{"formula": "4Hb-TaSe2", "case": "Ge atom occupying a Se lattice site (Ge_Se) (site 1 of 2), 1 out of 24", "xc": "HSE06", "density of states within about 0.4 eV of the Fermi energy [states/eV per atom]": 0.436}